Calculated properties

When Ba₂SrTi₃O₉ [#156] is calculated with DFT-LDA (remark: doubtful: it includes the strain energy of another functional's geometry), the ΔE_mix vs. R3m BaTiO₃ and R3m SrTiO₃ is 5.317 meV per atom.
We ran PET-OMat-S (machine-learned potential) on ordered Ba₀.₅Sr₀.₅TiO₃ [#160] (remark: doubtful: the cell and its end members may not have kept one structure) and found that its ΔE_mix vs. R3m BaTiO₃ and R3m SrTiO₃ is 8.988 meV per atom.